Simulation summary

Ca3BiMn4O12 (space group Pm) by DFT (r2SCAN) => shear modulus of elasticity 91 GPa, modulus of elasticity 236 GPa
monoclinic BaIn2F8 (space group C2/m) by DFT (r2SCAN) => shear modulus of elasticity 37 GPa, modulus of elasticity 100 GPa
monoclinic Na3CuFe2O6 (space group C2/m) by r2SCAN+U => shear modulus of elasticity 80 GPa, modulus of elasticity 198 GPa
cubic Ti3TaC4 (space group Pm-3m) by DFT (r2SCAN) => shear modulus of elasticity 217 GPa, modulus of elasticity 520 GPa
tetragonal Fe4O5 (space group I4/m) by r2SCAN+U => shear modulus of elasticity 85 GPa, modulus of elasticity 220 GPa
orthorhombic Ti2Sn3O10 (space group Cmm2) by r2SCAN+rVV10 => shear modulus of elasticity 105 GPa, modulus of elasticity 272 GPa
monoclinic Ba2CaCoCr2F14 (space group C2/c) by r2SCAN+U => shear modulus of elasticity 31 GPa, modulus of elasticity 81 GPa
La4CoSn (space group C2/m) by DFT (PBEsol) => shear modulus of elasticity 18 GPa, modulus of elasticity 46 GPa
hexagonal ZrAsH (space group P-6m2) by DFT (r2SCAN) => shear modulus of elasticity 106 GPa, modulus of elasticity 253 GPa
hexagonal Y3Pt2In3 (space group P-62m) by r2SCAN+rVV10 => shear modulus of elasticity 40 GPa, modulus of elasticity 105 GPa
hexagonal Zr3Cu4Si2 (space group P-62m) by DFT (r2SCAN) => shear modulus of elasticity 84 GPa, modulus of elasticity 213 GPa
Mn2V3O8 (space group P4332) by r2SCAN+U => shear modulus of elasticity 42 GPa, modulus of elasticity 114 GPa
monoclinic ordered ZnTe0.5S0.5 (space group Cm) by r2SCAN+rVV10 => shear modulus of elasticity 30 GPa, modulus of elasticity 77 GPa
triclinic strontium germanate (space group P-1) by DFT (r2SCAN) => shear modulus of elasticity 32 GPa, modulus of elasticity 86 GPa
triclinic Sn2Si2O7 (space group P-1) by r2SCAN+rVV10 => shear modulus of elasticity 54 GPa, modulus of elasticity 138 GPa
monoclinic TaNiOs (space group P21/m) by DFT (r2SCAN) => shear modulus of elasticity 81 GPa, modulus of elasticity 221 GPa